Relaxed structures from a DFT study of interstitial Ni at the 90° Shockley partial in Ge (Fd-3m)

They can include metastable forms and reference structures, such as a clean host or a free molecule. Learned potentials proposed many of the starting structures, and made any amorphous part.

The defect in the dipole's cell (Ge576Ni), relaxed in r2SCAN:
577
Lattice="19.6782 -19.7375 0.0104 21.9969 19.7375 -0.0297 0 0 16.0607" pbc="T T T"
Ge 20.522 -16.858 0.014
Ge 22.8 -16.02 0.014
Ge 15.751 -13.569 0.011
Ge 22.703 -13.562 0.009
Ge 18.065 -12.736 0.014
Ge 24.981 -12.695 0.007
Ge 11.012 -10.331 0.024
Ge 18.027 -10.272 0.009
Ge 24.95 -10.253 0.003
Ge 20.347 -9.452 0.008
Ge 20.373 -6.99 0.007
Ge 27.265 -6.997 -0.006
Ge 8.615 -6.155 0.01
Ge 15.729 -6.17 0.002
Ge 22.696 -6.167 0.003
Ge 29.574 -6.2 0.015
Ge 29.597 -3.756 0.019
Ge 8.531 -3.676 -0.001
Ge 15.83 -3.699 0.003
Ge 22.797 -3.705 0.002
Ge 36.3 -3.741 0.015
Ge 3.834 -2.881 0.022
Ge 18.202 -2.885 0.001
Ge 25.128 -2.883 -0.009
Ge 18.517 -0.431 0.009
Ge 1.146 0.413 0.033
Ge 20.85 0.415 -0.012
Ge 7.681 2.915 -0.004
Ge 21.147 2.868 0.001
Ge 14.359 3.018 0.017
Ge 30.57 3.604 -0.015
Ge 23.493 3.699 -0.001
Ge 16.66 3.766 0.003
Ge 30.637 6.098 -0.002
Ge 16.721 6.203 0.007
Ge 23.606 6.16 -0.002
Ge 33.005 6.889 0
Ge 19.025 7.011 -0.001
Ge 25.948 6.969 -0.001
Ge 25.982 9.439 -0.002
Ge 12.162 9.463 -0.012
Ge 19.045 9.46 0.003
Ge 14.458 10.269 0.026
Ge 21.351 10.281 -0.006
Ge 28.315 10.254 0.009
Ge 21.316 12.738 -0.007
Ge 28.291 12.733 -0.004
Ge 16.709 13.55 0.004
Ge 23.622 13.562 -0.01
Ge 23.528 16.022 -0.011
Ge 18.898 16.833 -0.009
Ge 3.508 -0.416 0.083
Ge 7.957 0.445 0.072
Ge 14.431 12.705 0.062
Ge 31.916 -3.006 0.151
Ge 13.925 0.64 0.275
Ge 32.245 -0.611 0.532
Ge 11.607 0.647 1.306
Ge 34.822 -0.433 1.811
Ni 33.041 1.13 1.772
Ge 11.046 3 1.842
Ge 12.198 -6.094 1.943
Ge 12.234 -3.587 1.875
Ge 28.727 -0.493 1.945
Ge 24.331 0.4 1.937
Ge 8.723 7.07 1.938
Ge 17.072 -16.856 2.023
Ge 19.361 -16.019 2.025
Ge 19.245 -13.561 2.018
Ge 26.132 -13.527 1.999
Ge 14.481 -12.857 2.017
Ge 21.545 -12.736 2.015
Ge 14.491 -10.343 2.01
Ge 21.505 -10.279 2.011
Ge 28.382 -10.245 1.983
Ge 9.842 -9.455 2.025
Ge 16.831 -9.487 2.019
Ge 30.696 -9.485 2.003
Ge 23.806 -9.446 2.012
Ge 30.687 -7.064 2.011
Ge 16.867 -7.002 2.021
Ge 23.827 -6.996 2.011
Ge 9.846 -6.942 2.012
Ge 19.213 -6.181 2.017
Ge 26.135 -6.183 2.003
Ge 5.037 -3.693 2.035
Ge 19.319 -3.711 2.02
Ge 26.214 -3.734 2.003
Ge 21.668 -2.881 2.008
Ge 28.525 -2.947 2.039
Ge 35.175 -2.882 2.02
Ge 7.36 -2.833 2.044
Ge 14.676 -2.823 1.987
Ge 21.958 -0.425 1.989
Ge 17.488 0.421 2.037
Ge 39.389 0.418 1.989
Ge 4.277 2.884 2.015
Ge 17.716 2.879 2.014
Ge 24.649 2.853 1.994
Ge 34.257 3.303 1.98
Ge 27.044 3.638 1.989
Ge 20.036 3.706 2.01
Ge 6.519 3.768 1.98
Ge 13.274 3.898 1.997
Ge 34.142 5.9 1.986
Ge 27.124 6.121 1.995
Ge 20.143 6.164 2.006
Ge 13.301 6.304 2.01
Ge 29.486 6.912 2.036
Ge 15.609 7.039 2.014
Ge 22.464 6.993 2.004
Ge 29.507 9.418 2.014
Ge 15.611 9.468 2.025
Ge 22.499 9.455 2.005
Ge 17.902 10.29 2.009
Ge 24.821 10.277 2.002
Ge 17.862 12.737 2.009
Ge 24.796 12.744 2.001
Ge 20.154 13.556 2.002
Ge 27.117 13.576 2.003
Ge 20.058 16.004 1.996
Ge 22.337 16.846 1.994
Ge 22.034 19.309 2.002
Ge 32.971 -6.246 2.104
Ge 15.176 -0.39 2.084
Ge 4.682 0.432 2.09
Ge 31.489 2.779 2.116
Ge 32.949 -3.811 2.186
Ge 7.094 -0.36 2.198
Ge 30.947 0.348 2.514
Ge 11.743 -0.362 3.607
Ge 11.132 -2.772 3.909
Ge 35.9 0.37 3.907
Ge 9.893 3.854 3.862
Ge 9.878 6.278 3.921
Ge 20.53 -16.854 4.034
Ge 22.806 -16.013 4.033
Ge 15.745 -13.584 4.019
Ge 22.698 -13.562 4.024
Ge 18.061 -12.748 4.022
Ge 24.984 -12.731 4.017
Ge 11.012 -10.341 4.017
Ge 18.027 -10.285 4.021
Ge 24.941 -10.288 4.015
Ge 13.335 -9.45 4.005
Ge 20.347 -9.462 4.019
Ge 27.233 -9.47 3.999
Ge 20.374 -7.002 4.018
Ge 27.23 -7.044 4.011
Ge 13.35 -6.941 3.983
Ge 29.539 -6.311 4.017
Ge 22.692 -6.171 4.017
Ge 8.685 -6.067 4.03
Ge 15.71 -6.142 4.026
Ge 29.553 -3.908 4.035
Ge 15.785 -3.657 4.034
Ge 22.792 -3.714 4.013
Ge 36.32 -3.728 4.023
Ge 8.673 -3.543 4.024
Ge 3.805 -2.89 4.032
Ge 18.178 -2.869 4.029
Ge 25.112 -2.892 4.009
Ge 3.487 -0.426 4.038
Ge 25.328 -0.435 3.99
Ge 38.266 -0.442 3.978
Ge 1.163 0.421 4.015
Ge 20.864 0.414 4.032
Ge 27.64 0.368 3.951
Ge 28.134 2.804 4.049
Ge 35.576 2.822 4.014
Ge 14.295 2.906 3.981
Ge 21.158 2.869 4.013
Ge 7.629 3.014 4.015
Ge 16.605 3.712 4.017
Ge 23.506 3.696 4.002
Ge 37.87 3.695 4.009
Ge 16.698 6.167 4.019
Ge 23.618 6.163 4.006
Ge 33.006 6.873 3.992
Ge 19.006 6.988 4.012
Ge 25.963 6.975 4.001
Ge 12.164 7.075 4.014
Ge 19.035 9.441 4.011
Ge 12.156 9.495 4.021
Ge 26.001 9.456 4.003
Ge 14.467 10.257 4.038
Ge 21.34 10.27 4.012
Ge 28.34 10.289 4.012
Ge 21.307 12.726 4.01
Ge 28.338 12.786 4.005
Ge 16.714 13.558 4.016
Ge 23.61 13.551 4.006
Ge 23.508 16.008 4.002
Ge 18.912 16.842 4.006
Ge 18.494 -0.414 4.085
Ge 14.035 0.443 4.062
Ge 30.636 6.081 4.086
Ge 14.451 12.681 4.072
Ge 31.776 -3.003 4.208
Ge 30.564 3.58 4.208
Ge 8.058 0.625 4.301
Ge 31.191 -0.672 4.778
Ge 10.366 0.637 5.342
Ge 28.879 -0.662 5.775
Ge 10.928 2.98 5.869
Ge 17.059 -16.866 6.049
Ge 19.352 -16.028 6.047
Ge 19.234 -13.57 6.036
Ge 26.129 -13.514 6.04
Ge 14.561 -12.751 6.025
Ge 21.536 -12.745 6.034
Ge 14.529 -10.273 6.013
Ge 21.494 -10.289 6.031
Ge 28.387 -10.261 6.001
Ge 9.842 -9.467 6.029
Ge 16.862 -9.454 6.025
Ge 23.796 -9.463 6.023
Ge 30.686 -9.463 6.038
Ge 9.846 -6.956 6.03
Ge 16.889 -6.984 6.023
Ge 23.81 -7.017 6.025
Ge 30.68 -7.043 6.046
Ge 19.229 -6.172 6.025
Ge 26.114 -6.214 6.019
Ge 12.192 -6.104 6.007
Ge 26.163 -3.781 6.024
Ge 5.019 -3.715 6.029
Ge 19.335 -3.71 6.024
Ge 12.221 -3.598 5.983
Ge 28.462 -3.039 6.016
Ge 21.68 -2.878 6.023
Ge 35.174 -2.921 6.034
Ge 7.322 -2.829 6.02
Ge 34.915 -0.456 5.962
Ge 21.968 -0.425 6.035
Ge 24.297 0.42 6.016
Ge 39.408 0.412 5.978
Ge 4.282 2.896 6.031
Ge 17.702 2.872 6.027
Ge 24.615 2.872 6.026
Ge 13.236 3.743 5.996
Ge 20.032 3.698 6.018
Ge 26.983 3.682 6.029
Ge 34.344 3.662 6.022
Ge 6.53 3.789 6.044
Ge 34.236 6.133 6.013
Ge 13.27 6.189 6.005
Ge 20.14 6.161 6.019
Ge 27.103 6.152 6.021
Ge 8.737 7.045 5.957
Ge 15.575 6.994 6.026
Ge 22.465 6.982 6.015
Ge 15.594 9.436 6.042
Ge 22.498 9.444 6.016
Ge 29.494 9.449 6.03
Ge 17.893 10.261 6.016
Ge 24.82 10.262 6.013
Ge 17.865 12.707 6.01
Ge 24.79 12.729 6.011
Ge 20.152 13.552 6.018
Ge 27.109 13.557 6.011
Ge 20.064 16.007 6.015
Ge 22.346 16.847 6.013
Ge 22.078 19.316 6.002
Ge 32.98 -6.27 6.091
Ge 32.957 -3.85 6.147
Ge 14.631 -2.821 6.067
Ge 6.812 -0.39 6.129
Ge 4.51 0.428 6.071
Ge 17.316 0.427 6.095
Ge 32.016 2.793 6.142
Ge 29.457 6.964 6.054
Ge 14.891 -0.352 6.202
Ge 32.63 0.382 6.424
Ge 10.235 -0.395 7.619
Ge 10.854 -2.81 7.915
Ge 27.911 0.343 7.853
Ge 36.045 0.373 7.944
Ge 9.897 3.839 7.911
Ge 22.805 -16.019 8.049
Ge 15.742 -13.571 8.042
Ge 22.704 -13.562 8.041
Ge 18.06 -12.741 8.044
Ge 24.981 -12.695 8.038
Ge 11.01 -10.306 8.045
Ge 18.023 -10.275 8.04
Ge 24.95 -10.253 8.034
Ge 13.347 -9.463 8.023
Ge 20.345 -9.454 8.038
Ge 27.252 -9.436 8.009
Ge 13.377 -6.974 8.001
Ge 20.371 -6.992 8.039
Ge 27.268 -6.996 8.025
Ge 8.616 -6.155 8.036
Ge 15.73 -6.165 8.032
Ge 22.695 -6.167 8.034
Ge 29.576 -6.196 8.048
Ge 36.326 -3.796 8.016
Ge 8.532 -3.677 8.027
Ge 15.831 -3.695 8.033
Ge 22.794 -3.706 8.036
Ge 18.201 -2.882 8.032
Ge 25.123 -2.882 8.027
Ge 18.514 -0.429 8.04
Ge 25.494 -0.436 7.959
Ge 38.353 -0.439 7.995
Ge 20.845 0.418 8.022
Ge 28.203 2.809 7.982
Ge 35.539 2.813 8.036
Ge 7.683 2.913 8.025
Ge 21.141 2.871 8.034
Ge 14.358 3.018 8.045
Ge 23.486 3.701 8.034
Ge 37.843 3.701 8.028
Ge 16.659 3.767 8.032
Ge 30.65 6.086 8.039
Ge 16.719 6.204 8.035
Ge 23.604 6.162 8.03
Ge 9.87 6.261 7.966
Ge 33.002 6.927 8.017
Ge 12.167 7.035 8.008
Ge 19.023 7.013 8.026
Ge 25.946 6.972 8.031
Ge 25.981 9.441 8.028
Ge 12.161 9.456 8.016
Ge 19.044 9.462 8.029
Ge 21.35 10.28 8.024
Ge 28.314 10.259 8.039
Ge 21.316 12.736 8.025
Ge 28.29 12.736 8.026
Ge 16.722 13.509 8.019
Ge 23.622 13.561 8.021
Ge 23.528 16.02 8.021
Ge 18.9 16.831 8.019
Ge 20.528 -16.858 8.054
Ge 29.61 -3.751 8.056
Ge 3.835 -2.882 8.053
Ge 3.516 -0.417 8.121
Ge 1.157 0.414 8.078
Ge 7.958 0.444 8.102
Ge 30.624 3.583 8.062
Ge 14.461 10.253 8.053
Ge 14.436 12.683 8.087
Ge 31.921 -2.985 8.181
Ge 13.925 0.64 8.304
Ge 32.495 -0.643 8.701
Ge 11.607 0.645 9.336
Ge 34.796 -0.631 9.773
Ge 12.234 -3.584 9.905
Ge 11.047 2.998 9.872
Ge 19.242 -13.562 10.049
Ge 26.132 -13.529 10.029
Ge 14.51 -12.803 10.048
Ge 21.544 -12.735 10.046
Ge 14.504 -10.306 10.04
Ge 21.505 -10.278 10.042
Ge 28.38 -10.251 10.013
Ge 16.842 -9.47 10.05
Ge 30.693 -9.498 10.032
Ge 23.808 -9.442 10.043
Ge 30.684 -7.08 10.038
Ge 23.832 -6.991 10.041
Ge 9.845 -6.935 10.042
Ge 19.217 -6.174 10.048
Ge 26.141 -6.173 10.033
Ge 12.199 -6.09 9.973
Ge 26.23 -3.719 10.034
Ge 35.222 -3.02 10.043
Ge 21.667 -2.878 10.04
Ge 14.676 -2.821 10.018
Ge 28.787 -0.453 9.976
Ge 21.955 -0.422 10.022
Ge 24.325 0.405 9.97
Ge 39.376 0.414 10.026
Ge 4.286 2.882 10.046
Ge 17.712 2.882 10.046
Ge 24.652 2.858 10.023
Ge 34.182 3.524 10.028
Ge 27.049 3.644 10.016
Ge 20.03 3.71 10.041
Ge 6.525 3.767 10.011
Ge 13.275 3.896 10.028
Ge 34.163 6.045 10.021
Ge 27.126 6.126 10.025
Ge 20.139 6.169 10.038
Ge 13.301 6.301 10.041
Ge 15.61 7.035 10.045
Ge 22.46 6.995 10.035
Ge 8.722 7.065 9.968
Ge 29.507 9.424 10.042
Ge 22.497 9.455 10.036
Ge 17.904 10.283 10.041
Ge 24.819 10.278 10.033
Ge 17.866 12.726 10.041
Ge 24.796 12.744 10.032
Ge 20.154 13.554 10.034
Ge 27.117 13.577 10.034
Ge 20.055 16.004 10.026
Ge 22.335 16.843 10.026
Ge 22.027 19.306 10.037
Ge 17.059 -16.859 10.055
Ge 19.354 -16.019 10.056
Ge 9.84 -9.444 10.054
Ge 16.873 -6.989 10.052
Ge 32.971 -6.286 10.13
Ge 5.038 -3.693 10.066
Ge 19.321 -3.706 10.052
Ge 28.542 -2.916 10.068
Ge 7.362 -2.836 10.075
Ge 15.175 -0.388 10.115
Ge 4.691 0.43 10.124
Ge 17.487 0.424 10.069
Ge 31.711 2.765 10.138
Ge 29.489 6.92 10.062
Ge 15.613 9.462 10.057
Ge 32.958 -3.864 10.185
Ge 7.101 -0.362 10.23
Ge 31.08 0.358 10.398
Ge 11.743 -0.362 11.639
Ge 11.132 -2.772 11.941
Ge 35.765 0.347 11.878
Ge 9.894 3.852 11.894
Ge 24.985 -12.73 12.047
Ge 24.942 -10.287 12.045
Ge 20.345 -9.464 12.05
Ge 27.233 -9.469 12.028
Ge 13.337 -9.437 12.039
Ge 20.375 -7.002 12.049
Ge 27.232 -7.042 12.038
Ge 13.351 -6.932 12.016
Ge 29.542 -6.312 12.041
Ge 22.694 -6.17 12.046
Ge 22.795 -3.712 12.042
Ge 25.117 -2.887 12.036
Ge 25.342 -0.43 12.012
Ge 38.185 -0.441 11.978
Ge 1.166 0.42 12.041
Ge 27.656 0.381 11.961
Ge 35.495 2.818 12.011
Ge 14.294 2.906 12.013
Ge 21.155 2.872 12.042
Ge 7.631 3.012 12.046
Ge 23.502 3.698 12.028
Ge 37.822 3.678 12.021
Ge 23.616 6.165 12.035
Ge 9.877 6.275 11.952
Ge 33.002 6.917 12.039
Ge 19.005 6.991 12.047
Ge 25.962 6.978 12.028
Ge 12.163 7.071 12.045
Ge 19.032 9.445 12.049
Ge 26 9.458 12.033
Ge 21.339 10.27 12.044
Ge 28.339 10.293 12.04
Ge 21.305 12.726 12.042
Ge 28.338 12.788 12.035
Ge 23.609 13.55 12.038
Ge 23.506 16.007 12.033
Ge 18.904 16.845 12.034
Ge 20.539 -16.854 12.055
Ge 22.813 -16.012 12.058
Ge 15.734 -13.591 12.051
Ge 22.699 -13.562 12.053
Ge 18.054 -12.756 12.053
Ge 11.009 -10.312 12.057
Ge 18.024 -10.289 12.052
Ge 8.686 -6.068 12.064
Ge 15.712 -6.136 12.057
Ge 29.566 -3.908 12.051
Ge 36.335 -3.77 12.078
Ge 15.785 -3.654 12.065
Ge 8.674 -3.545 12.056
Ge 3.804 -2.892 12.063
Ge 18.178 -2.866 12.06
Ge 3.49 -0.427 12.067
Ge 18.493 -0.412 12.117
Ge 14.035 0.443 12.094
Ge 20.863 0.416 12.064
Ge 28.16 2.812 12.062
Ge 16.604 3.713 12.05
Ge 30.643 6.084 12.102
Ge 16.697 6.167 12.053
Ge 12.155 9.489 12.052
Ge 14.467 10.247 12.072
Ge 14.45 12.668 12.106
Ge 16.719 13.527 12.06
Ge 31.796 -3.012 12.196
Ge 30.607 3.583 12.172
Ge 8.061 0.624 12.333
Ge 31.225 -0.656 12.676
Ge 10.368 0.637 13.376
Ge 28.919 -0.651 13.759
Ge 10.928 2.98 13.902
Ge 17.063 -16.868 14.046
Ge 14.529 -10.273 14.044
Ge 28.387 -10.261 14.03
Ge 26.12 -6.207 14.046
Ge 12.193 -6.103 14.042
Ge 26.176 -3.771 14.047
Ge 12.221 -3.598 14.017
Ge 28.48 -3.026 14.03
Ge 34.892 -0.453 14.006
Ge 24.308 0.419 14.04
Ge 39.378 0.406 13.973
Ge 24.617 2.872 14.045
Ge 13.236 3.744 14.03
Ge 20.033 3.698 14.05
Ge 26.984 3.684 14.036
Ge 34.236 6.133 14.041
Ge 13.27 6.19 14.038
Ge 27.103 6.153 14.046
Ge 8.737 7.045 13.987
Ge 22.465 6.982 14.046
Ge 22.498 9.445 14.048
Ge 24.821 10.262 14.045
Ge 24.791 12.729 14.042
Ge 20.149 13.555 14.048
Ge 27.109 13.556 14.042
Ge 20.058 16.01 14.046
Ge 22.342 16.848 14.042
Ge 22.06 19.315 14.012
Ge 19.355 -16.03 14.056
Ge 19.234 -13.571 14.064
Ge 26.129 -13.513 14.069
Ge 14.56 -12.75 14.059
Ge 21.536 -12.744 14.063
Ge 21.496 -10.288 14.061
Ge 9.842 -9.465 14.073
Ge 16.862 -9.454 14.056
Ge 23.798 -9.46 14.052
Ge 30.686 -9.464 14.067
Ge 9.846 -6.955 14.068
Ge 16.889 -6.984 14.053
Ge 23.815 -7.013 14.054
Ge 30.678 -7.044 14.073
Ge 32.974 -6.264 14.117
Ge 19.23 -6.172 14.054
Ge 5.02 -3.716 14.06
Ge 19.336 -3.71 14.053
Ge 21.682 -2.877 14.051
Ge 35.169 -2.915 14.061
Ge 7.322 -2.83 14.051
Ge 14.63 -2.821 14.099
Ge 21.975 -0.425 14.062
Ge 4.511 0.428 14.099
Ge 17.316 0.427 14.127
Ge 4.282 2.896 14.059
Ge 17.703 2.872 14.06
Ge 34.336 3.662 14.058
Ge 6.53 3.789 14.074
Ge 20.14 6.161 14.051
Ge 15.574 6.996 14.061
Ge 29.456 6.968 14.07
Ge 15.593 9.438 14.08
Ge 29.494 9.451 14.055
Ge 17.891 10.265 14.059
Ge 17.861 12.713 14.064
Ge 32.953 -3.841 14.16
Ge 6.812 -0.39 14.159
Ge 14.891 -0.351 14.234
Ge 31.997 2.813 14.152
Ge 32.589 0.402 14.366
Ge 10.234 -0.395 15.652
Ge 10.853 -2.809 15.947
Ge 27.934 0.341 15.856
Ge 9.896 3.842 15.942
Ge 27.251 -9.436 16.039
Ge 13.376 -6.983 16.033
Ge 25.508 -0.437 15.984
Ge 38.371 -0.443 16.012
Ge 36.079 0.381 15.953
Ge 28.176 2.81 15.999
Ge 35.623 2.815 16.019
Ge 37.897 3.712 16.032
Ge 9.87 6.264 15.996
Ge 12.167 7.04 16.04
Ge 13.344 -9.475 16.057
